DFT results

Cs2LiRhF6 in Fm-3m, No. 225
functional: DFT (LDA)
electron band mass: 2.50 m₀

C3H12AlN in R3m, No. 160, (11-20) biaxial strain, ε = +3.6%
functional: v2-sregTM
electron band mass: 1.59 m₀

CCl2F3I in Cmce, No. 64, under uniaxial strain of +2.4% in the [001] direction
functional: HSE06+D3(BJ)
electron band mass: 3.00 m₀

Be3Cd3SeTe5 in P3m1, No. 156, with the lattice vectors of Be3Zn3SeTe5
functional: DFT (LDA)
electron band mass: 0.18 m₀

corundum-type Mg4Ta2O9, at a pressure of 6 GPa
functional: DFT-PBEsol
electron band mass: 1.09 m₀

Na3ClI2 in Imm2, No. 44
functional: DFT-r2SCAN
electron band mass: 0.39 m₀

vacancy-ordered double perovskite Rb2SeBr6, at a pressure of 2 GPa
functional: PBEsol+D3
electron band mass: 0.30 m₀

N2O in Pnma, +2.25% shear strain between [001] and [100]
functional: HSE06+D3
remark: doubtful: the differences between the cells may be largely numerical noise or rounding
electron band mass: 1.59 m₀

Cd4Zn4Se7Te in Pmm2, No. 25, shear strain of +1.5% between the [001] and [100] directions
functional: DFT-PBEsol
electron band mass: 0.06 m₀

CdPb2ZnO4 in Imm2, No. 44, at a pressure of 7.5 GPa
functional: DFT-PBEsol
electron band mass: 0.51 m₀

MgMnSn2O6 in R3, No. 146
functional: DFT-HSE06
electron band mass: 0.29 m₀

perovskite rubidium calcium hydride, (001) biaxial strain, ε = +1.6%
functional: AK13
remark: doubtful
electron band mass: 0.91 m₀

C4H4GaI3N2 in P-1, +1.6% biaxial strain in the (001) plane
functional: HSE06+D3(BJ)
electron band mass: 4.66 m₀

Pb2Cd4Se3Te3 in Cm, No. 8, at a pressure of 3 GPa
functional: DFT-PBEsol
electron band mass: 0.45 m₀

Cs4Ag2AsBi in Amm2
functional: mBJ
electron band mass: 0.36 m₀

HCl in Pnma
functional: DFT (LDA)
electron band mass: 0.87 m₀